{"compound": "wurtzite ZnO", "space_group": "P63mc", "system": "+2% uniaxial strain along [1-100]", "method": "Tersoff (force field)", "energy relative to the unstrained cell [meV/atom]": 1.658, "uniaxial stress, positive in tension [GPa]": 2.076}